Computed values

Calculations on a neutral vacancy on the Sn sublattice (V(Sn)) in a sheet of stannic selenide (SnSe2) (cell size N_atoms = 36) with DFT-HSE06 yield an ionization energy of 6.11 eV.
With DFT-PBEsol, we obtain for Ag1 In1 Te2(100) surface (#113) (11.0-Å-thick slab) an ionization energy of 5.06 eV.
Calculations on Ag2 Br1 Cl2 Li1(11-20) surface (#156) (7.7-Å-thick slab) with PBE+D3 yield an ionization energy of 6.19 eV.
With PBE+D3, we obtain for the (0001) surface of α-quartz SiO2 (P3221) (7.3 Å film) an ionization energy of 8.48 eV. In the lab, SiO2 (amorphous) shows an ionisation energy of 9.4 eV.
With DFT-HSE06, we obtain for zinc-blende mercury(II) selenide(110) surface (4.4-Å-thick slab) an ionization energy of 5.92 eV. Experimentally, HgSe (F-43m) has an ionisation energy of 5.8 eV (photoelectric threshold).
Calculations on a slab cut parallel to the (100) plane of zirconium(IV) oxide (ZrO2) (~10 Å thick, outermost O replaced by S) with DFT-r2SCAN yield an ionization energy of 6.88 eV.
With PBE0@PBE, we obtain for a (110) film of ZnSe (about 8 Å thick, with Te for the outermost Se) an ionization energy of 5.97 eV.
Calculations on stannite copper cadmium germanium selenide(100) surface (#121) (11.5-Å-thick slab) with DFT-r2SCAN yield an ionization energy of 5.83 eV.
Calculations on B3 magnesium telluride(110) surface (11.5-Å-thick slab) with rSCAN yield an ionization energy of 6.14 eV.
Calculations on the (010) surface of In3GaN4 (Cm) (6.9 Å film) with optB88-vdW yield an ionization energy of 5.53 eV.
Calculations on the (11-20) surface of BaSrF4 (R-3m) (8.6 Å film) with DFT-PBEsol yield an ionization energy of 6.49 eV.
Calculations on LiNbO3-type magnesium metasilicate(11-20) surface (9.7-Å-thick slab) with DFT-PBEsol yield an ionization energy of 6.67 eV.
Calculations on the (110) face of disodium tetrasulfide (NaS2) (#122) (3.4-Å-thick slab) with HSE06@PBE yield an ionization energy of 5.95 eV.
Calculations on chalcopyrite copper aluminium disulphide(110) surface (#122) (5.7-Å-thick slab) with DFT-PBE yield an ionization energy of 5.70 eV.
Calculations on Sr1 Te2(001) surface (#205) (11.9-Å-thick slab) with HSE06@PBE yield an ionization energy of 5.41 eV.
With TPSS, we obtain for ordered In0.6Ga0.2Al0.2As(11-20) surface (#160) (6.3-Å-thick slab) an ionization energy of 5.02 eV.
With DFT-PBE, we obtain for ordered Mg0.8Cd0.2S(11-20) surface (#160) (4.1-Å-thick slab) an ionization energy of 6.55 eV.
Calculations on the (11-20) surface of CuPt-ordered Ga2PAs (R3m) (5.9 Å film) with DFT-PBEsol yield an ionization energy of 5.18 eV.
Calculations on Pb1 S3 Sn4 Te2(11-20) surface (#160) (6.5-Å-thick slab) with PW91 yield an ionization energy of 4.37 eV.
With rVV10, we obtain for an ultrathin sheet of diantimony trisulfide (Sb2S3) (#12) (thickness of 2 layers) an ionization energy of 5.99 eV.
Calculations on a slab cut parallel to the (100) plane of Al1 Ga1 O3 (approximately 12 Å thick, indexed in the unit cell of the ordered structure) with DFT-PBEsol yield an ionization energy of 6.83 eV.
With rev-vdW-DF2, we obtain for an ultrathin sheet of ordered PbS0.25Se0.5Te0.25 (#8) (thickness of 2 layers) (remark: doubtful) an ionization energy of 4.63 eV.
With DFT-PBEsol, we obtain for indium monoantimonide-I(110) surface (9.2-Å-thick slab) an ionization energy of 4.58 eV. When it is measured, the ionisation energy is 4.84 eV (single crystal, (110) face, 1x1 surface).
Calculations on ordered In0.5Al0.5P(11-20) surface (#160) (6.0-Å-thick slab) with DFT-r2SCAN yield an ionization energy of 5.68 eV.
Calculations on wurtzite aluminum monophosphide(11-20) surface (13.5-Å-thick slab) with DFT (LDA) yield an ionization energy of 5.89 eV.
Calculations on Ge1 O6 Te2(010) surface (#14) (13.8-Å-thick slab) with HSE06@PBE yield an ionization energy of 7.83 eV.
Calculations on an ultrathin sheet of ordered Bi2S1.5Te1.5 (#12) (thickness of 2 layers) with r2SCAN+D4 yield an ionization energy of 5.25 eV.
With DFT-PBEsol, we obtain for Al1 As3 Ga2 In3 P3(10-10) surface (#157) (12.3-Å-thick slab) an ionization energy of 4.98 eV.
Calculations on As1 In3 P1 Sb1(010) surface (#44) (6.6-Å-thick slab) with TPSS yield an ionization energy of 4.67 eV.
Calculations on an ultrathin sheet of ordered W0.5Mo0.5O3 (#6) (1-layer-thick film) with HSE06@PBE (remark: doubtful) yield an ionization energy of 9.31 eV.
Calculations on 2H-carborundum(10-10) surface (#186) (16.0 Å thick hydrogen-passivated film) with HSE06@PBE yield an ionization energy of 5.53 eV.
With DFT-PBEsol, we obtain for ordered GaP0.2As0.8(11-20) surface (#160) (6.0-Å-thick slab) an ionization energy of 5.08 eV.